| Crystal | Case | Functional | Remark | Quadrupole coupling C_Q of ¹⁷O [MHz] | Field-gradient asymmetry η |
|---|---|---|---|---|---|
| a-GaZnO (Ga:Zn = 5:1) | O atom (bonded to 3 Ga at 1.87 to 1.91 Å), quenched, defect-free, sample ID 6 | r2SCAN meta-GGA | such values missed their lab check; a learned potential made the glass | 6.37 | 0.22 |